Computed values

Within ωB97X-D3(BJ), the transition state of the gas-phase ligand exchange Sc(Me-amd)3 + BH3 → ScH(Me-amd)2 + BH2N(C(CH3)(NCH3))(CH3) (singlet path, step 1 of 2; Me-amd: N,N'-dimethylacetamidinate) is found to have a B–N distance (bond formed in the reaction) of 3.12 Å and a Mayer bond order (MBO) of the B–N bond created during the reaction of 0.00.